Calculated properties

CdIn4P4Se [R3m], applied [1-100]–[11-20] shear of +3.6% by hybrid DFT (HSE06) => softest optical mode frequency at q = 0 (negative if unstable) 34.07 1/cm
PdSnSe4 [C2/m] by vdW-DF2 => softest optical mode frequency at q = 0 (negative if unstable) 72.14 1/cm
Li2MgHgN2 [R3m] by DFT-PBEsol => softest optical mode frequency at q = 0 (negative if unstable) 111.3 1/cm
MgAg2Al2 [C2/m], at 1.5 GPa by PET-OMat-S (machine-learned potential) => softest optical mode frequency at q = 0 (negative if unstable) 64.75 1/cm
Hf6Ga2C [P4/mmm] by DFT-PBEsol => softest optical mode frequency at q = 0 (negative if unstable) 77.11 1/cm
W3MoS2Se6 [P3m1], +1.5% equibiaxial strain in (0001) by r²SCAN+D3(BJ) => softest optical mode frequency at q = 0 (negative if unstable) 16.32 1/cm
carbon dioxide [P4_2/mnm], at 6 GPa by PET-MAD-S 1.6+D3(BJ) (machine-learned potential) => softest optical mode frequency at q = 0 (negative if unstable) 157.6 1/cm
CaMgZn2Al2 [P-3m1] by MACE-MPA-0 (machine-learned potential) => softest optical mode frequency at q = 0 (negative if unstable) 72.57 1/cm
In3AlAs4 [P3m1], -0.75% equibiaxial strain in (0001) by hybrid DFT (HSE06) => softest optical mode frequency at q = 0 (negative if unstable) 39.00 1/cm
Ba4Au [Pm-3m] by hybrid DFT (HSE06) => softest optical mode frequency at q = 0 (negative if unstable) 37.01 1/cm
La2Pd2SiAs [P-6m2], at 2 GPa by DFT (r2SCAN) => softest optical mode frequency at q = 0 (negative if unstable) 49.40 1/cm
Ca2ZrSnN4 [P2/m], at 2 GPa by MACE-MPA-0 (machine-learned potential) => softest optical mode frequency at q = 0 (negative if unstable) 96.14 1/cm
CoNi7 [Fm-3m] by PET-OMat-S (machine-learned potential) => softest optical mode frequency at q = 0 (negative if unstable) 141.0 1/cm
MgHgZn2S4 [I-42m] by DFT-PBEsol => softest optical mode frequency at q = 0 (negative if unstable) 52.46 1/cm, one-third of the trace of the high-frequency dielectric tensor 6.221, directionally averaged lattice thermal conductivity κ_L at 300 K 4.213 W/(m·K), κ_L (⊥ c, 300 K) 4.514 W/(m·K), c-axis component of the lattice thermal conductivity tensor at 300 K 3.611 W/(m·K), isotropic average of the lattice thermal conductivity tensor at 300 K in the absence of isotopic disorder 4.293 W/(m·K)
H [P63/mmc], at 1 GPa by r²SCAN+D3(BJ) (remark: doubtful: two programs disagree under rVV10) => softest optical mode frequency at q = 0 (negative if unstable) -211.8 1/cm
Sc4AgAl3 [I4/mmm] by PET-OMat-S (machine-learned potential) (remark: doubtful: it relaxed to a cell whose proportions differ from the given one's by over 8%) => softest optical mode frequency at q = 0 (negative if unstable) 71.01 1/cm
Ta5Ru [C2/m] by hybrid DFT (HSE06) => softest optical mode frequency at q = 0 (negative if unstable) 122.7 1/cm
InGa3PSb3 [P3m1] by DFT (r2SCAN) => softest optical mode frequency at q = 0 (negative if unstable) 32.51 1/cm
NaAu2PSe4 [I222], at 1.5 GPa by SOGGA => softest optical mode frequency at q = 0 (negative if unstable) -35.81 1/cm
β-SrGeP2O8 by r²SCAN+D3(BJ) => softest optical mode frequency at q = 0 (negative if unstable) 62.45 1/cm, one-third of the trace of the high-frequency dielectric tensor 2.817, long-wavelength index of refraction (isotropic average) 1.679
MgLa2Y [P4mm], +0.8% equibiaxial strain in (001) by DFT-PBEsol => softest optical mode frequency at q = 0 (negative if unstable) 65.65 1/cm
hafnium dioxide [Pca2_1], -4.5% [001] uniaxial strain by DFT (r2SCAN) => softest optical mode frequency at q = 0 (negative if unstable) 131.4 1/cm, directionally averaged lattice thermal conductivity κ_L at 300 K 13.66 W/(m·K), isotropic average of the lattice thermal conductivity tensor at 300 K in the absence of isotopic disorder 13.71 W/(m·K) [observed: unstrained HfO2 (phase not stated): thermal conductivity 1.14 W/(m K) (298 to 698 K)]
BeHgZnS3 [Imm2], +1.5% equibiaxial strain in (100) by r²SCAN+D4 => softest optical mode frequency at q = 0 (negative if unstable) 32.55 1/cm, one-third of the trace of the high-frequency dielectric tensor 6.307, long-wavelength index of refraction (isotropic average) 2.511
white tin (elemental tin), uniaxially strained by -3.6% along [100], zero transverse strain by HSE12s => softest optical mode frequency at q = 0 (negative if unstable) 50.67 1/cm
Pt6InSi [P4/mmm] by SevenNet-0 (machine-learned potential) => softest optical mode frequency at q = 0 (negative if unstable) -117.6 1/cm
gamma-H4NBr [P4/nmm], -0.75% uniaxial strain along [100] by rVV10 => softest optical mode frequency at q = 0 (negative if unstable) 74.67 1/cm
LaPdSi [P-6m2], uniaxially strained by +2.4% along [1-100], zero transverse strain by hybrid DFT (HSE06) => softest optical mode frequency at q = 0 (negative if unstable) 99.03 1/cm
CsLaO2 [R-3m] by SG4 => softest optical mode frequency at q = 0 (negative if unstable) 42.74 1/cm
MgAl3 [I4/mmm], on the lattice of VAl3 by DFT (r2SCAN) => softest optical mode frequency at q = 0 (negative if unstable) 240.8 1/cm
MgPtPd2 [P4/mmm], +2% biaxial (001) strain at constant perpendicular cell length by hybrid DFT (HSE06) => softest optical mode frequency at q = 0 (negative if unstable) 108.7 1/cm
Ca2Co2BSi [Immm], -2% equibiaxial strain in (100) by DFT-PBEsol => softest optical mode frequency at q = 0 (negative if unstable) 100.2 1/cm
Cs2MgGeCl6 [Fm-3m], at the lattice parameters of Cs2CdGeCl6 by DFT-PBEsol => softest optical mode frequency at q = 0 (negative if unstable) 44.93 1/cm